Simulation summary

Ti2N (P42/mnm), anti-rutile-type structure, in tension along [100], other stresses relaxed
functional: DFT (PBEsol)
true stress at 1% tensile strain: 1.87 GPa
true stress at 2.5% tensile strain: 4.79 GPa
true stress at 5% tensile strain: 9.69 GPa
true stress at 7.5% tensile strain: 14.3 GPa
true stress at 10% tensile strain: 18.5 GPa
true stress at 12.5% tensile strain: 22.0 GPa

amorphous ternary oxide containing gallium and zinc in a mole ratio of 5 to 1, Ga atom (bonded to 4 O; 3.76 Å from the defect) at interstitial H (charge -1; as H on metal; nearest metals Ga at 1.6 Å, Zn at 2.0 Å, Ga at 3.1 Å, Zn at 3.1 Å and Zn at 3.2 Å)
functional: HSE06 on r2SCAN geometries
remark: such values missed their lab check; a learned potential made the glass; usually not the lowest form at this charge; includes a lasting rearrangement of the glass
C_Q (e²qQ/h) of ⁷¹Ga: -31.2 MHz